First-principles data

[hybrid DFT (HSE06)] ordered Hf0.5Zr0.5O2 (No. 7), N_O–F_O center, polar orthorhombic phase, Hf and Zr in alternate (001) planes, charge +1, spin 1/2, on the O site with 1 Hf and 2 Zr at a mean 2.11 Å and the O site with 2 Hf and 1 Zr at a mean 2.11 Å, about C1 symmetry, nucleus: Zr with 6 O at 2.03 to 2.30 Å and 1 N at 2.22 Å, 2.22 Å from the atom with the most spin (remark: this charge is never the stable one; the isotropic part is numerically unsure by about 3 MHz; the isotropic part lacks core polarization): isotropic hyperfine parameter a for zirconium-91 = 10.1 MHz